Simulation summary

Q: What does DFT-r2SCAN give for the neutral nitrogen interstitial in Pt₂CaO₄ (space group No. 131) (calculated in a cell of 28 atoms)?
A: The maximum host-atom displacement is 2.492 Å.

Task: estimate the DFT-r2SCAN result for the neutral carbon interstitial in BiMg₂O₄ (space group No. 141) (calculated in a cell of 28 atoms).
Answer: maximum host-atom displacement 1.726 Å

Q: What does DFT-r2SCAN give for a neutral native arsenic interstitial in ordered Ba₂AsCl₀.₅I₀.₅ (space group No. 10) (calculated in a cell of 32 atoms)?
A: The maximum host-atom displacement is 0.681 Å.

Task: estimate the DFT-r2SCAN result for the neutral hydrogen interstitial in CuBaN (space group No. 2) (calculated in a cell of 36 atoms).
Answer: maximum host-atom displacement 0.204 Å

Task: estimate the DFT-r2SCAN result for a neutral Al vacancy in Ga2AlNAs2 (space group Cm) (36-atom cell).
Answer: maximum host-atom displacement 0.402 Å

Q: What does DFT-r2SCAN give for a neutral O interstitial in Sr3NbFe2O9 (space group P-3m1) (45-atom cell)?
A: The maximum host-atom displacement is 0.477 Å.

Task: estimate the DFT-r2SCAN result for the neutral hydrogen interstitial in Pb₂LuSbO₆ (space group No. 12) (calculated in a cell of 30 atoms) (remark: doubtful: the cell's symmetry or starting geometry may have kept it from a lower structure).
Answer: maximum host-atom displacement 0.112 Å

Task: estimate the DFT-r2SCAN result for the neutral hydrogen interstitial in Cd₃S₂Se (space group No. 71) (calculated in a cell of 30 atoms).
Answer: maximum host-atom displacement 0.328 Å

Task: estimate the DFT-r2SCAN result for a neutral copper monovacancy in CuWTi₂ (space group No. 123) (calculated in a cell of 32 atoms).
Answer: maximum host-atom displacement 0.042 Å

Q: What does DFT-r2SCAN give for the neutral hydrogen interstitial in ordered AgGa₀.₅Al₀.₅O₂ (space group No. 82) (calculated in a cell of 32 atoms)?
A: The maximum host-atom displacement is 0.539 Å.

Q: What does DFT-r2SCAN give for a neutral Ta interstitial in Ta2W2Mo3P7 (space group P3m1) (56-atom cell)?
A: The maximum host-atom displacement is 1.679 Å.

Q: What does DFT-r2SCAN give for a neutral Sn interstitial in CuSnSbSe3 (space group P21/m) (24-atom cell)?
A: The maximum host-atom displacement is 0.898 Å.

Q: What does DFT-HSE06 give for a neutral O interstitial in PNO (space group I212121) (48-atom cell)?
A: The maximum host-atom displacement is 0.363 Å.

Q: What does DFT-r2SCAN give for a neutral native indium interstitial in ordered In₀.₈₇₅Al₀.₁₂₅As (space group No. 160) (calculated in a cell of 48 atoms)?
A: The maximum host-atom displacement is 1.404 Å.

Task: estimate the DFT-r2SCAN result for a neutral Li interstitial in GaAlS3 (space group Pnma) (40-atom cell).
Answer: maximum host-atom displacement 0.145 Å

Task: estimate the DFT-r2SCAN result for a neutral native astatine interstitial in NiLaO₆At (space group No. 149) (calculated in a cell of 27 atoms) (remark: doubtful).
Answer: maximum host-atom displacement 0.697 Å

Task: estimate the DFT-r2SCAN result for a neutral niobium monovacancy (site 5 of 5) in WNb₁₁ (space group No. 71) (calculated in a cell of 36 atoms).
Answer: maximum host-atom displacement 0.192 Å

Q: What does DFT-r2SCAN give for a neutral magnesium-on-calcium antisite in RhMg₄Ca (space group No. 51) (calculated in a cell of 24 atoms)?
A: The maximum host-atom displacement is 0.108 Å.

Q: What does DFT-r2SCAN give for a neutral In interstitial in Hf6PtIn2 (space group P-62m) (27-atom cell)?
A: The maximum host-atom displacement is 2.021 Å.

Q: What does DFT-r2SCAN give for a neutral native chromium interstitial in Cr₂MnGeSe₆ (space group No. 146) (calculated in a cell of 30 atoms)?
A: The maximum host-atom displacement is 2.523 Å.

Q: What does DFT-r2SCAN give for the neutral hydrogen interstitial in Bi₂SrO₆ (space group No. 162) (calculated in a cell of 27 atoms)?
A: The maximum host-atom displacement is 0.269 Å.

Q: What does r2SCAN+D3(BJ) give for a neutral native hafnium interstitial in TaHf₃Se₈ (space group No. 164) (calculated in a cell of 36 atoms) (remark: doubtful: the result may have an error that comes from the set-up or the analysis)?
A: The maximum host-atom displacement is 3.167 Å.

Task: estimate the DFT-PBEsol result for a neutral F interstitial in Ag2TeS (space group Pc) (32-atom cell).
Answer: maximum host-atom displacement 1.752 Å

Task: estimate the DFT-r2SCAN result for the neutral nitrogen interstitial in Cu₄Sr₂GeAs₃ (space group No. 115) (calculated in a cell of 30 atoms).
Answer: maximum host-atom displacement 0.328 Å